First-principles data

* trigonal ordered InTe0.5Se0.25S0.25 (P3m1), (0001)-plane biaxial strain: -1%: PBE+D3(BJ) strain energy 1.249 meV atom⁻¹, average of the two in-plane principal stresses (tension taken as positive) -0.655 GPa